SrThBr6 (Pmma), freestanding sheet, layer count 1; HLE17; IP 8.24 eV
antiperovskite copper palladium nitride, lead replacing palladium, 1/8 substitution; rev-vdW-DF2 (remark: doubtful: it includes the strain energy of another functional's geometry); substitution energy E_sub 2.08 eV
Sr2ScO3Cl (P4/nmm), (100) surface, 8.1 Å film; vdW-DF2; calculated smallest direct gap 3.673 eV
TiMo2S6 (Cm), sheet, 1 layer; HSE06+D3(BJ); IP 6.55 eV